First-principles data

## full-Heusler SnCo2V, Pb substituting for Sn, substituted fraction x = 1/8
GGA-PBEsol results
remark: doubtful: the average over energy may be far from the value at the Fermi level itself, and can even change the other way
spin polarization around the Fermi energy: 43.37 %